According to GGA-PBEsol, Sc4O4N in R-3m has a bulk modulus B0 of 176 GPa. At the r²SCAN level, Fe2Ga5Si in Pnnm shows a bulk modulus B0 of 120 GPa. At the r²SCAN+rVV10 level, Hf2NiSb2 in I-42d shows a bulk modulus B0 of 126 GPa. At the r²SCAN+rVV10 level, LaBi6SbS12 in P2_1/m shows a bulk modulus B0 of 39 GPa. According to r²SCAN, RbGa4O(OH)3F8 in Cm has a bulk modulus B0 of 67 GPa. According to r²SCAN, TlIn2AlS4 in C2/c has a bulk modulus B0 of 24 GPa. At the r²SCAN level, Li2PdZn in F-43m shows a bulk modulus B0 of 68 GPa. According to r²SCAN, Fe2Co4NiAl3 in R-3m has a bulk modulus B0 of 194 GPa. At the r²SCAN level, PdAu17In36 in P4/mmm shows a bulk modulus B0 of 69 GPa. According to GGA-PBEsol, Mo2Co3Si Laves phase has a bulk modulus B0 of 291 GPa. At the r²SCAN level, SrSc2RuGe in P4/nmm shows a bulk modulus B0 of 69 GPa. At the r²SCAN level, Cs11La13N2Se18S5 in Pm shows a bulk modulus B0 of 32 GPa. According to r²SCAN+rVV10, PbGe2O6 in P-31m has a bulk modulus B0 of 196 GPa. At the r²SCAN level, Zr5Ge4 in P1 shows a bulk modulus B0 of 124 GPa. According to r²SCAN+rVV10, Ti4TaWRe2Cd2 in P4mm has a bulk modulus B0 of 151 GPa. According to r²SCAN, La3GdW6O24 in P1 has a bulk modulus B0 of 65 GPa. At the GGA-PBEsol level, CsZr6Te2 in I4/mmm shows a bulk modulus B0 of 63 GPa. At the r²SCAN+U level, BaMn3(P2O7)2 in P2_1/c shows a bulk modulus B0 of 85 GPa. According to r²SCAN+U, CuTcO4 in I4_1/a has a bulk modulus B0 of 33 GPa. According to r²SCAN+rVV10, fergusonite LaNbO4 in C2/c has a bulk modulus B0 of 123 GPa. In experiments on LaNbO4 (C2/c), the bulk modulus is 111 GPa. At the r²SCAN level, La2SeS in R-3m shows a bulk modulus B0 of 77 GPa. At the r²SCAN+rVV10 level, TlLa8Ga3N12 in P-1 shows a bulk modulus B0 of 126 GPa. At the r²SCAN level, IrOs2O6 in Pnnm shows a bulk modulus B0 of 295 GPa. At the r²SCAN level, BaAl4O7 in Pmn21 shows a bulk modulus B0 of 47 GPa. According to r²SCAN+U, Ge2VO6 in Cmmm has a bulk modulus B0 of 257 GPa. According to r²SCAN, AuInSn in F-43m has a bulk modulus B0 of 73 GPa. At the r²SCAN level, Sc2NiRu in Fm-3m shows a bulk modulus B0 of 131 GPa. At the r²SCAN+rVV10 level, SiS2F12 in R-3 shows a bulk modulus B0 of 16 GPa. According to r²SCAN+rVV10, GaAl5Sb4As2 in P-4m2 has a bulk modulus B0 of 63 GPa. According to r²SCAN, ThZnAsN in R-3m has a bulk modulus B0 of 105 GPa. According to r²SCAN+rVV10, Li2MgAl4Te8 in P-4 has a bulk modulus B0 of 31 GPa. At the r²SCAN level, Sr7Sb2O12 in R32 shows a bulk modulus B0 of 93 GPa.